Simulation summary

amorphous GaZnO_x (Ga/Zn = 2/1), O atom (bonded to 3 Ga and 1 Zn; to 2 Ga and 1 Zn without the defect; 3.94 Å from the defect) at an O vacancy (charge +2; the missing O was bonded to 2 Ga and 1 Zn; nearest metals Ga at 1.9 Å, Ga at 2.1 Å, Zn at 2.5 Å, Ga at 3.4 Å and Ga at 3.5 Å) / r²SCAN (remark: not checked against measurements; a learned potential made the glass; without the cell's charged background, about 0.2 eV higher per unit of positive charge; with the core hole its sign may differ) / initial-state O 1s core-level shift (CLS) from the mean O binding energy in the defect-free film: 0.90 eV / O 1s binding energy shift without final-state effects, relative to the same atom in the absence of the defect: 0.80 eV
amorphous InGaO_x (In/Ga = 1/1), O atom (bonded to 4 In; 2.83 Å from the defect) at an O vacancy with one H 2.6 Å away (charge -1; as H on metal; the missing O was bonded to 2 In and 1 Ga; the metals nearest to the vacant site are Ga at 1.6 Å, In at 1.9 Å, In at 2.0 Å, Ga at 3.6 Å and In at 3.7 Å) / r²SCAN (remark: not checked against measurements; a learned potential made the glass; metals trap two of the electrons, and in HSE06 such forms are almost never as stable as charge +1; without the cell's charged background, about 0.2 eV higher per unit of positive charge; with the core hole its sign may differ) / initial-state O 1s core-level shift (CLS) from the mean O binding energy in the defect-free film: -0.04 eV / O 1s binding energy shift without final-state effects, relative to the same atom in the absence of the defect: -0.18 eV
amorphous In-Ga-Zn oxide (In:Ga:Zn = 1:3:2), O atom (bonded to 1 In and 2 Ga; 3.64 Å from the defect) at interstitial H (charge +1; as a hydroxyl; nearest metals Ga at 2.3 Å, Ga at 2.4 Å, Zn at 2.5 Å, Zn at 2.9 Å and Ga at 3.1 Å) / r²SCAN (remark: not checked against measurements; a learned potential made the glass; includes a lasting rearrangement of the glass; without the cell's charged background, about 0.2 eV higher per unit of positive charge; with the core hole its sign may differ) / initial-state O 1s core-level shift (CLS) from the mean O binding energy in the defect-free film: 0.04 eV / O 1s binding energy shift without final-state effects, relative to the same atom in the absence of the defect: 0.04 eV
amorphous multicomponent oxide with In, Ga and Zn cations in a mole ratio of 5:1:6, O atom (bonded to 4 Zn; 2.57 Å from the defect) at an O vacancy holding one H (charge -1; as H on metal; the missing O was bonded to 2 In and 2 Zn; nearest metals Zn at 2.0 Å, In at 2.0 Å, Zn at 2.2 Å, In at 2.4 Å and Zn at 3.1 Å) / r²SCAN (remark: not checked against measurements; a learned potential made the glass; it may ionize in a larger cell; metals trap two of the electrons, and in HSE06 such forms are almost never as stable as charge +1; without the cell's charged background, about 0.2 eV higher per unit of positive charge; with the core hole its sign may differ) / initial-state O 1s core-level shift (CLS) from the mean O binding energy in the defect-free film: 0.10 eV / O 1s binding energy shift without final-state effects, relative to the same atom in the absence of the defect: 0.07 eV
amorphous InGaO_x (In/Ga = 1/2), O atom (bonded to 2 In and 2 Ga; 3.04 Å from the defect) at an O vacancy (charge 0; the missing O was bonded to 1 In and 2 Ga; nearest metals Ga at 1.5 Å, In at 1.5 Å, Ga at 2.5 Å, Ga at 3.3 Å and In at 3.4 Å) / r²SCAN (remark: not checked against measurements; a learned potential made the glass; with the core hole its sign may differ) / initial-state O 1s core-level shift (CLS) from the mean O binding energy in the defect-free film: -0.25 eV / O 1s binding energy shift without final-state effects, relative to the same atom in the absence of the defect: -0.08 eV
amorphous InZnO_x (In/Zn = 5/1), O atom (bonded to 4 In; 2.66 Å from the defect) at an O vacancy (charge +2; the missing O was bonded to 4 In; nearest metals In at 2.4 Å, In at 2.4 Å, In at 2.5 Å, In at 2.6 Å and Zn at 3.7 Å) / r²SCAN (remark: not checked against measurements; a learned potential made the glass; without the cell's charged background, about 0.2 eV higher per unit of positive charge; with the core hole its sign may differ) / initial-state O 1s core-level shift (CLS) from the mean O binding energy in the defect-free film: 0.84 eV / O 1s binding energy shift without final-state effects, relative to the same atom in the absence of the defect: 0.45 eV
amorphous multicomponent oxide with In, Ga and Zn cations in a mole ratio of 1:1:2, O atom (bonded to 1 In, 1 Ga and 2 Zn; 3.49 Å from the defect) at an O vacancy with one H 3.4 Å away (charge -1; as H on metal; the missing O was bonded to 1 Ga and 3 Zn; the metals nearest to the vacant site are Zn at 1.5 Å, Ga at 1.6 Å, Zn at 2.8 Å, Zn at 3.3 Å and Zn at 3.4 Å) / r²SCAN (remark: not checked against measurements; a learned potential made the glass; metals trap two of the electrons, and in HSE06 such forms are almost never as stable as charge +1; without the cell's charged background, about 0.2 eV higher per unit of positive charge; with the core hole its sign may differ) / initial-state O 1s core-level shift (CLS) from the mean O binding energy in the defect-free film: 0.41 eV / O 1s binding energy shift without final-state effects, relative to the same atom in the absence of the defect: -0.07 eV
amorphous GaZnO_x (Ga/Zn = 5/1), interstitial H (charge -1) / r²SCAN (remark: not checked against measurements; a learned potential made the glass; without the cell's charged background, about 0.2 eV higher per unit of positive charge; with the core hole its sign may differ; some sites include a lasting rearrangement of the glass; most sites probably have a lower form) / average over 32 defect sites of the mean initial-state O 1s core-level binding-energy shift of O atoms within 4 Å of the defect, relative to the same atoms without the defect: -0.13 eV / defect-induced change in the average initial-state 1s binding energy of the same oxygen atoms within 4 Å of the defect (minimum across 32 sites): -0.28 eV / initial-state O 1s core-electron binding energy shift (ΔCEBE) from the same atoms in the defect-free host, averaged over O within 4 Å of the defect, maximum of 32 sites sampled: 0.19 eV
amorphous GaZnO_x (Ga/Zn = 1/1), O atom (bonded to 1 Ga and 2 Zn; 2.95 Å from the defect) at an O vacancy holding two H (charge 0; as two H on metals; the missing O was bonded to 2 Ga and 1 Zn; nearest metals Ga at 1.7 Å, Ga at 2.9 Å, Ga at 3.1 Å, Zn at 3.6 Å and Ga at 3.7 Å) / r²SCAN (remark: not checked against measurements; a learned potential made the glass; includes a lasting rearrangement of the glass; with the core hole its sign may differ) / initial-state O 1s core-level shift (CLS) from the mean O binding energy in the defect-free film: -0.50 eV / O 1s binding energy shift without final-state effects, relative to the same atom in the absence of the defect: -0.08 eV
amorphous In-Ga-Zn oxide (In:Ga:Zn = 2:1:3), O atom (bonded to 1 In, 1 Ga and 2 Zn; 3.94 Å from the defect) at an O vacancy holding two H (charge +2; as one H on metal and a hydroxyl; the missing O was bonded to 2 In and 2 Zn; nearest metals In at 2.1 Å, In at 2.2 Å, Zn at 2.6 Å, Zn at 3.1 Å and Zn at 3.2 Å) / r²SCAN (remark: not checked against measurements; a learned potential made the glass; without the cell's charged background, about 0.2 eV higher per unit of positive charge; with the core hole its sign may differ) / initial-state O 1s core-level shift (CLS) from the mean O binding energy in the defect-free film: 0.59 eV / O 1s binding energy shift without final-state effects, relative to the same atom in the absence of the defect: 0.01 eV
amorphous multicomponent oxide with In, Ga and Zn cations in a mole ratio of 3:1:1, O atom (bonded to 4 In; 3.06 Å from the defect) at interstitial H (charge -1; as a hydroxyl; nearest metals Ga at 2.5 Å, In at 2.6 Å, In at 2.6 Å, Ga at 2.6 Å and In at 3.1 Å) / r²SCAN (remark: not checked against measurements; a learned potential made the glass; metals trap two of the electrons, and in HSE06 such forms are almost never as stable as charge +1; without the cell's charged background, about 0.2 eV higher per unit of positive charge; with the core hole its sign may differ) / initial-state O 1s core-level shift (CLS) from the mean O binding energy in the defect-free film: 0.28 eV / O 1s binding energy shift without final-state effects, relative to the same atom in the absence of the defect: 0.16 eV
non-crystalline InGaZnO4, O atom (bonded to 1 In, 1 Ga and 1 Zn; 3.24 Å from the defect) at an O vacancy holding one H (charge -1; as H on metal; the missing O was bonded to 3 In and 1 Zn; nearest metals In at 1.7 Å, Zn at 1.7 Å, In at 2.1 Å, In at 2.5 Å and Ga at 3.6 Å) / r²SCAN (remark: not checked against measurements; a learned potential made the glass; it may ionize in a larger cell; metals trap two of the electrons, and in HSE06 such forms are almost never as stable as charge +1; without the cell's charged background, about 0.2 eV higher per unit of positive charge; with the core hole its sign may differ) / initial-state O 1s core-level shift (CLS) from the mean O binding energy in the defect-free film: -0.01 eV / O 1s binding energy shift without final-state effects, relative to the same atom in the absence of the defect: -0.01 eV